Computed values

crystal & case & functional & remark & result \\
\hline
In-Zn-O in the amorphous phase (In:Zn at. ratio 1:5) & O atom (bonded to 4 Zn; to 1 In and 3 Zn without the defect; 2.85 Å from the defect) at interstitial H (charge -1; as a hydroxyl; nearest metals Zn at 2.4 Å, Zn at 2.4 Å, Zn at 2.7 Å, Zn at 2.7 Å and Zn at 3.0 Å) & LAK on r2SCAN geometries & such values missed their lab check; a learned potential made the glass; it may ionize in a larger cell; metals trap two of the electrons, and in HSE06 such forms are almost never as stable as charge +1; includes a lasting rearrangement of the glass & electric quadrupole coupling constant C_Q of the O-17 nucleus 1.28 MHz \\
amorphous indium gallium zinc oxide with an atomic ratio of In:Ga:Zn = 2:1:2 & O atom (bonded to 1 In, 1 Ga and 1 Zn; 2.77 Å from the defect) at interstitial H (charge -1; as a hydroxyl; nearest metals In at 2.7 Å, Zn at 2.7 Å, Zn at 2.7 Å, Ga at 2.9 Å and Zn at 3.0 Å) & r2SCAN & such values missed their lab check; a learned potential made the glass; metals trap two of the electrons, and in HSE06 such forms are almost never as stable as charge +1; includes a lasting rearrangement of the glass & electric quadrupole coupling constant C_Q of the O-17 nucleus 4.87 MHz; EFG tensor asymmetry 0.57 \\